{"formula": "a-In-Ga-Zn-O (In:Ga:Zn = 4:1:1) containing an O_i defect", "case": "site geometry at q = 0: peroxide, O(1)–In 2.12, 2.29 Å, O(2)–Ga 2.07 Å, O(2)–In 2.17, 2.49 Å", "xc": "r²SCAN", "remark": "a learned potential made the glass; not checked against measurements, and a related check on crystals missed; a single hole may be bound too weakly; one site in one model", "transition level below conduction band (0/-1) [eV]": 0.51, "transition level above valence band (0/-1) [eV]": 0.71}
{"formula": "an interstitial O2 molecule in amorphous In-Ga-Zn oxide (In:Ga:Zn = 5:1:6)", "case": "at a site beside a void where it rests at charge 0 as a triplet O2 molecule, with O bonded to Zn at 2.33 Å, and O bonded to In at 2.56 Å", "xc": "r²SCAN", "remark": "a learned potential made the glass; not checked against measurements, and a related check on crystals missed; one site in one model", "transition level below conduction band (0/-2) [eV]": 0.27}
{"formula": "amorphous InGaZnO4 with one O atom replaced by N", "case": "first shell of the O site before the defect is introduced: Ga at 2.02 Å, In at 2.11, 2.16 and 2.29 Å", "xc": "HSE06", "remark": "a learned potential made the glass; not checked against measurements, and a related check on crystals missed; a single hole may be bound too weakly; one site in one model", "transition level below conduction band (0/-1) [eV]": 1.16, "transition level above valence band (0/-1) [eV]": 1.49}
{"formula": "interstitial molecular O2 in amorphous indium zinc oxide (In:Zn = 1:3)", "case": "at a site beside a void where it rests at charge 0 as a triplet O2 molecule, with O bonded to Zn at 2.36 Å, and O bonded to Zn at 2.31 Å", "xc": "HSE06", "remark": "a learned potential made the glass; not checked against measurements, and a related check on crystals missed; one site in one model", "transition level below conduction band (-1/-2) [eV]": 0.56}
{"formula": "F on O's site in amorphous In-Ga-Zn oxide (In:Ga:Zn = 1:3:6)", "case": "at an O site originally bonded to Ga at 1.83 Å, Zn at 2.04 Å, In at 2.13 Å", "xc": "DD-PBE0", "remark": "a learned potential made the glass; not checked against measurements; one site in one model", "transition level below conduction band (+1/-1) [eV]": -0.02}
{"formula": "Cl_O defect in a-In-Ga-Zn-O with a cation ratio of In:Ga:Zn = 10:1:1", "case": "first shell of the O site before the defect is introduced: Ga at 1.86 Å, In at 2.18, 2.24 and 2.28 Å", "xc": "r²SCAN", "remark": "a learned potential made the glass; not checked against measurements; one site in one model; the ion has left its site, so it's more like an interstitial near a neutral vacancy; includes a lasting rearrangement of the glass", "transition level below conduction band (+1/-1) [eV]": -0.66}
{"formula": "oxygen vacancy in amorphous mixed Ga–Zn oxide, metal ratio Ga:Zn = 1:1", "case": "162-atom supercell, sample 6", "xc": "HSE06 (relaxed in HSE06)", "remark": "a learned potential made the glass; not checked against measurements; the RPA puts such levels lower in energy", "transition level below conduction band (+2/0, between each charge's most stable site) [eV]": 0.35}
{"formula": "peroxide O-O bond arising from self-trapping of holes (net charge +2) in amorphous In-Ga-Zn-O with [In]:[Ga]:[Zn] = 2:1:2", "case": "on atoms within a few Å of an O site at the top of the valence band, originally bonded to Ga at 1.90 Å, Zn at 1.94 Å, Zn at 2.04 Å, In at 2.11 Å", "xc": "r²SCAN", "remark": "a learned potential made the glass; not checked against measurements, and a related check on crystals missed; one site in one model; includes a lasting rearrangement of the glass; the holes would rather be in the valence band", "transition level below conduction band (+2/0) [eV]": 1.42, "transition level above valence band (+2/0) [eV]": -0.14}
{"formula": "a-In-Ga-Zn-O (In:Ga:Zn = 3:2:1) containing an O_i defect", "case": "at a site where it rests at charge 0 as a peroxide ion, with O bonded to In at 2.14 Å, In at 2.14 Å, and O bonded to Zn at 1.96 Å, In at 2.24 Å, Zn at 2.30 Å", "xc": "HSE06 (relaxed in HSE06)", "remark": "a learned potential made the glass; not checked against measurements, and a related check on crystals missed; the RPA puts such levels lower in energy; one site in one model", "transition level below conduction band (0/-2) [eV]": 1.10}
{"formula": "F_O defect in a-In-Ga-Zn-O with a cation ratio of In:Ga:Zn = 5:1:3", "case": "O site with Ga–O = 1.85 Å and Zn–O = 1.94, 1.95 Å before defect formation", "xc": "HSE06", "remark": "a learned potential made the glass; not checked against measurements; one site in one model", "transition level below conduction band (+1/-1) [eV]": -0.61}
{"formula": "peroxo defect of charge +2 arising from hole self-trapping in noncrystalline In-Ga oxide (In:Ga molar ratio 2:1)", "case": "localized within a few Å of a VBM O site, initial d(O–In) = 2.14, 2.19, 2.20, 2.27 Å", "xc": "DD-PBE0", "remark": "a learned potential made the glass; not checked against measurements, and a related check on crystals missed; one site in one model", "transition level below conduction band (+2/0) [eV]": 1.48, "transition level above valence band (+2/0) [eV]": 1.68}
{"formula": "F_O defect in a-In-Ga-Zn-O with a cation ratio of In:Ga:Zn = 1:1:4", "case": "O site with Ga–O = 1.82 Å and Zn–O = 1.90, 1.94 Å before defect formation", "xc": "HISS", "remark": "a learned potential made the glass; not checked against measurements; one site in one model", "transition level below conduction band (+1/-1) [eV]": -0.10}